rutile TiO2 with 2 Y for Ti and 1 O vacancy in 8 formula units (lowest arrangement found, (110) film at +2% biaxial strain, space group Imm2, the ideal rutile cell's axes a ≤ b, single domain at 0 K and fixed strain) was studied in r2SCAN+rVV10 with PBEsol's Born charges and ε∞ (remark: this method missed its lab check; for one orientation of the dopants; r2SCAN+rVV10 missed a lab check of how strain shifts anatase's soft mode; undoped rutile TiO2 comes out much too soft), where its out-of-plane polarization change ΔP$_{⊥}$ under a field of 1 MV/cm applied in the softer sense equals 1.15 μC/cm² and its out-of-plane energy storage density at 1 MV/cm (softer polarity) equals 0.57 J/cm³.

Within r2SCAN+rVV10 with PBEsol's Born charges and ε∞, Si-alloyed anatase TiO$_{2}$ with 1 Si on the Ti sublattice per 8 formula units ((101) film at -2% biaxial strain, space group Cm, the ideal anatase cell's axes, single domain at 0 K and fixed strain) (remark: this method missed its lab check; r2SCAN+rVV10 missed a lab check of how strain shifts anatase's soft mode) is found to have an out-of-plane polarization change ΔP$_{⊥}$ under a field of 1 MV/cm applied in the softer sense of 3.83 μC/cm² and an out-of-plane energy storage density at 1 MV/cm (softer polarity) of 1.90 J/cm³.